1. Sr2RhZn2 (C2/m): r2SCAN Fermi-level density of states 0.44 per eV per atom
2. BaZn2Ge2 (I4/mmm): r2SCAN average atomic basin volume of barium from Bader analysis 25.5 Å³, average atomic basin volume of zinc from Bader analysis 17.0 Å³, average atomic basin volume of germanium from Bader analysis 24.3 Å³
3. Sr3CaCuCo3O12 (Pm): r²SCAN+U volume per atom 11.1 A^3/atom
4. HgMn$_{5}$Br$_{12}$ (C2/m, monoclinic): r²SCAN+U+rVV10 shifted to the HSE06 gap refractive index along c* at a wavelength of 589 nm 2.02, refractive index for 589 nm light polarised parallel to the a-axis 2.07, n (E ∥ b, λ = 589 nm) 2.07
5. YMg$_{30}$CoO$_{32}$ (P4/mmm, tetragonal): HSE06 computed electronic band gap 2.31 eV
6. Ta$_{5}$RhPt$_{4}$ (P4/mmm, tetragonal): r2SCAN 400–700 nm absorption cross section per volume of a sphere in water in the small-particle limit 13 μm²/μm³, 700–1350 nm absorption cross section per volume of a sphere in water in the small-particle limit 4.9 μm²/μm³
7. Pt$_{3}$AuB (C2/m, monoclinic): r2SCAN spectral width of the indefinite-permittivity range 0.00 eV, mean interband ε″ (800–2500 nm) 40
8. Y$_{6}$CoSb$_{2}$ (P$\bar{6}$2m, hexagonal): r²SCAN+rVV10 average atomic basin volume of yttrium from Bader analysis 20.2 Å³, average atomic basin volume of cobalt from Bader analysis 36.6 Å³, average atomic basin volume of antimony from Bader analysis 41.8 Å³
9. C12H13ClN2O (Pmn21): r²SCAN+rVV10 average atomic basin volume of carbon from Bader analysis 10.2 Å³, average atomic basin volume of hydrogen from Bader analysis 6.0 Å³, average atomic basin volume of oxygen from Bader analysis 17.5 Å³, average atomic basin volume of nitrogen from Bader analysis 12.5 Å³, average atomic basin volume of chlorine from Bader analysis 34.4 Å³
10. TlDyIn$_{2}$Cl$_{6}$ (R3, rhombohedral): r²SCAN+rVV10 shifted to the HSE06 gap (remark: 4f levels left out) direct absorption onset at α = 1 μm⁻¹ 3.88 eV, computed offset of the absorption onset above the band gap 0.12 eV, direct absorption onset at α = 10 μm⁻¹ 4.00 eV, absorption coefficient at 589 nm from direct transitions 0.00 per μm, ideal solar cell efficiency for a 0.5 μm thick absorber with direct absorption only 0.1 %
11. MgTi$_{2}$FeIr$_{2}$Al$_{2}$ (P$\bar{4}$m2, tetragonal): r2SCAN density of states at the Fermi energy including spin-orbit interaction 0.49 per eV per atom, cohesive energy including spin-orbit coupling 5.15 eV per atom
12. FrYCdS$_{3}$ (Cmcm, orthorhombic): r²SCAN+rVV10 hull distance 3 meV atom⁻¹, ρ$_{calc}$ 4.99 g/cm^3, SOC-corrected formation energy -1.680 eV per atom
13. Mg$_{2}$V$_{3}$O$_{8}$ (C2/m, monoclinic): HSE06 computed smallest valence-to-conduction band separation at the same k-point 2.45 eV
14. BaSrCa$_{2}$Au (P4/mmm, tetragonal): r2SCAN density of states at the Fermi energy including spin-orbit interaction 0.72 per eV per atom
15. zinc(II) sulfate (ZnSO$_{4}$) (Cmcm, orthorhombic): HSE06 computed smallest valence-to-conduction band separation at the same k-point 6.30 eV, computed band gap including spin-orbit coupling 5.89 eV
16. PrMnGe (P4/nmm, tetragonal): r2SCAN perceptual lightness L* 75, colour parameter a* 1, colour coordinate b* 4, CIELAB chroma C* 4
17. Y$_{2}$Cu$_{3}$Zn (Fmmm, orthorhombic): r2SCAN Fermi-level density of states 0.72 per eV per atom
18. Sr$_{6}$V$_{9}$O$_{2}$S$_{22}$ (P$\bar{1}$, triclinic): r2SCAN conduction-band density-of-states effective mass 6.7 m_0, conduction-band effective DOS at 300 K 4.3e+20 cm^-3, spacing of the two lowest conduction bands in the spin channel of the CBM 0.00 eV, energy offset to the CBM of the other spin channel 0.41 eV, m$_{h}$* 12 m_0, density of states effective mass of holes 3.9 m_0
19. SrAu$_{6}$InSb$_{2}$ (Cmcm, orthorhombic): r2SCAN average atomic basin volume of strontium from Bader analysis 19.6 Å³, average atomic basin volume of gold from Bader analysis 23.4 Å³, average atomic basin volume of indium from Bader analysis 17.6 Å³, average atomic basin volume of antimony from Bader analysis 29.1 Å³
20. CePtGe2 (Immm): r2SCAN nearest-neighbour Ge–Ge distance 2.44 Å, nearest-neighbour bond length d(Pt–Ge) 2.51 Å, nearest-neighbour bond length d(Ce–Ge) 3.06 Å
21. Rb$_{2}$NpPu$_{2}$S$_{6}$ (C2/m, monoclinic): r²SCAN+rVV10 formation enthalpy -1.93 eV per atom
22. Sc4Pd3Cu (P4/mmm): r2SCAN occupation n_3d per Sc atom 1.8, normalized first moment of the occupied Sc 3d projected density of states about E$_{F}$ -2.30 eV, occupation n_4d per Pd atom 9.3, normalized first moment of the occupied Pd 4d projected density of states about E$_{F}$ -3.74 eV, occupation n_3d per Cu atom 9.7, normalized first moment of the occupied Cu 3d projected density of states about E$_{F}$ -3.34 eV
23. K$_{3}$As$_{2}$Br$_{6}$Cl$_{3}$ (P$\bar{3}$m1, trigonal): r²SCAN+rVV10 electron effective mass 0.36 m_0
24. CsNiNp$_{2}$S$_{4}$ (Cmcm, orthorhombic): r2SCAN modulus of the nickel nuclear quadrupole coupling e²Qq/h 14.0 MHz, highest zero-field quadrupole resonance frequency of the Ni nuclei 7.20 MHz